Simulation summary

[RPBE-D3(0) on r2SCAN+rVV10 geometries] one N2 molecule on free-standing monolayer h-BN with a triangular nine-atom hole (six B and three N) whose 9 rim atoms each carry one H (remark: r2SCAN+rVV10 missed its lab check on the few such cases measured; a lower path may be missing; partly strain, at r2SCAN+rVV10's lattice constant): energy at the top of the permeation barrier, measured from the gas-phase level = 0.002 eV, energy difference between the permeation transition state and the physisorbed state = 0.164 eV
[rev-vdW-DF2 on r2SCAN+rVV10 geometries] one O2 molecule on free-standing monolayer 1H-WSe2 with two Se vacancies, one in each face and as close as they can be (remark: r2SCAN+rVV10 missed its lab check on the few such cases measured; one such state, which may not be the lowest): energy relative to the free gas (dissociated and chemisorbed) = -8.71 eV
[HSE06-D3(BJ) on r2SCAN+rVV10 geometries] single NH3 molecule on suspended graphene with a one-ring hexavacancy whose 6 edge carbons are substituted by nitrogen (remark: r2SCAN+rVV10 missed its lab check on the few such cases measured; partly strain, at r2SCAN+rVV10's lattice constant): energy at the top of the permeation barrier, measured from the gas-phase level = 0.198 eV, energy difference between the permeation transition state and the physisorbed state = 0.56 eV
[HSE06-D3(BJ) on r2SCAN+rVV10 geometries] one Ne atom on free-standing graphene with a 21.8° tilt boundary of pentagons and heptagons (remark: r2SCAN+rVV10 missed its lab check on the few such cases measured; partly strain, at r2SCAN+rVV10's lattice constant): energy at the top of the permeation barrier, measured from the gas-phase level = 13.20 eV, energy difference between the permeation transition state and the physisorbed state = 13.23 eV
[RPBE-D3(0) on r2SCAN+rVV10 geometries] one O2 molecule on a defect-free, unsupported hexagonal SiO2 bilayer membrane (remark: r2SCAN+rVV10 missed its lab check on the few such cases measured; partly strain, at r2SCAN+rVV10's lattice constant): energy at the top of the permeation barrier, measured from the gas-phase level = 0.617 eV, energy difference between the permeation transition state and the physisorbed state = 0.72 eV, energy barrier from the in-pore well to the highest point of the permeation path = 0.55 eV
[r2SCAN+rVV10] one He atom on free-standing monolayer 1H-WS2 with two S vacancies, one in each face and as close as they can be (remark: r2SCAN+rVV10 missed its lab check on the few such cases measured; bonds of the sheet break open): energy at the top of the permeation barrier, measured from the gas-phase level = 4.72 eV, energy difference between the permeation transition state and the physisorbed state = 4.74 eV
[RPBE-D3(0) on r2SCAN+rVV10 geometries] one Kr atom on free-standing graphene with a six-atom hole (one ring) whose 6 rim atoms each carry one H (remark: r2SCAN+rVV10 missed its lab check on the few such cases measured; partly strain, at r2SCAN+rVV10's lattice constant): energy at the top of the permeation barrier, measured from the gas-phase level = 2.73 eV, energy difference between the permeation transition state and the physisorbed state = 2.87 eV
[HSE06-D3(BJ) on r2SCAN+rVV10 geometries] single argon atom on a perfect, unsupported hexagonal SiO2 double layer (remark: r2SCAN+rVV10 missed its lab check on the few such cases measured; partly strain, at r2SCAN+rVV10's lattice constant): energy at the top of the permeation barrier, measured from the gas-phase level = 1.20 eV, energy difference between the permeation transition state and the physisorbed state = 1.32 eV, energy barrier from the in-pore well to the highest point of the permeation path = 1.05 eV
[rev-vdW-DF2 on r2SCAN+rVV10 geometries] one He atom on free-standing monolayer 1H-MoS2 with two neighbouring S vacancies in the upper face (remark: r2SCAN+rVV10 missed its lab check on the few such cases measured; partly strain, at r2SCAN+rVV10's lattice constant): energy at the top of the permeation barrier, measured from the gas-phase level = 5.04 eV, barrier to pass through the sheet from its physisorption well on the upper side = 5.06 eV
[RPBE-D3(0) on r2SCAN+rVV10 geometries] one Ne atom on free-standing monolayer 1H-WS2 with two S vacancies, one in each face and as close as they can be (remark: r2SCAN+rVV10 missed its lab check on the few such cases measured; bonds of the sheet break open; new bonds form within the sheet; partly strain, at r2SCAN+rVV10's lattice constant): energy at the top of the permeation barrier, measured from the gas-phase level = 7.19 eV, energy difference between the permeation transition state and the physisorbed state = 7.26 eV
[HSE06-D3(BJ) on r2SCAN+rVV10 geometries] single krypton atom on a perfect, unsupported hexagonal SiO2 double layer (remark: r2SCAN+rVV10 missed its lab check on the few such cases measured; partly strain, at r2SCAN+rVV10's lattice constant): energy at the top of the permeation barrier, measured from the gas-phase level = 1.86 eV, energy difference between the permeation transition state and the physisorbed state = 2.01 eV, energy barrier from the in-pore well to the highest point of the permeation path = 1.48 eV
[r2SCAN+rVV10] one Ne atom on free-standing monolayer 1H-WSe2 with two Se vacancies, one in each face and as close as they can be (remark: r2SCAN+rVV10 missed its lab check on the few such cases measured; bonds of the sheet break open; new bonds form within the sheet): energy at the top of the permeation barrier, measured from the gas-phase level = 4.75 eV, energy difference between the permeation transition state and the physisorbed state = 4.84 eV